{"compound": "B6P3AsSb2", "space_group": "#156", "method": "PET-MAD-S 1.6 (machine-learned potential)", "remark": "without LO-TO splitting", "top zone-centre optical mode [1/cm]": 806}
{"compound": "Pt5NiPd4", "space_group": "P4/mmm", "method": "PET-OMat-S (machine-learned potential)", "remark": "without LO-TO splitting", "top zone-centre optical mode [1/cm]": 234}
{"compound": "Sr3Cu2Zn2Sb4", "space_group": "#164", "method": "SOGGA", "remark": "without LO-TO splitting", "top zone-centre optical mode [1/cm]": 193}
{"compound": "Hf2TiMo3C2", "space_group": "#156", "method": "PET-OMat-S (machine-learned potential)", "remark": "without LO-TO splitting", "top zone-centre optical mode [1/cm]": 624}